| Crystal | Symmetry | Theory | Remark | Offset of the lowest direct gap above the band gap calculated with DD-RSH-CAM [eV] |
|---|---|---|---|---|
| Na2Hg2Se3 | C2/c | DD-RSH-CAM with spin-orbit coupling | - | 0.00 |
| SnZr3O8 | P-1, triclinic | DD-RSH-CAM with spin-orbit coupling | - | 0.03 |
| SiAs4Se8 | P-4 | DD-RSH-CAM with spin-orbit coupling | - | 0.19 |
| Mg6Se5S | C2/m, monoclinic | DD-RSH-CAM with spin-orbit coupling | - | 0.23 |
| ScGa3N4 | Cm | DD-RSH-CAM with spin-orbit coupling | - | 0.03 |
| hafnium oxide | Pbcn, orthorhombic | DD-RSH-CAM with spin-orbit coupling | - | 0.02 |
| Cd5OS4 | I-4 | DD-RSH-CAM with spin-orbit coupling | - | 0.00 |
| CaMg3O4 | Cmmm | DD-RSH-CAM | - | 0.00 |
| HgCd2O3 | C2/m | DD-RSH-CAM with spin-orbit coupling | - | 0.14 |
| double perovskite SmSr2SbO6 | - | DD-RSH-CAM | 4f levels left out | 0.14 |
| ScIn3S6 | R3 | DD-RSH-CAM with spin-orbit coupling | - | 0.12 |
| hexagonal GaInO3 | - | DD-RSH-CAM with spin-orbit coupling | - | 0.22 |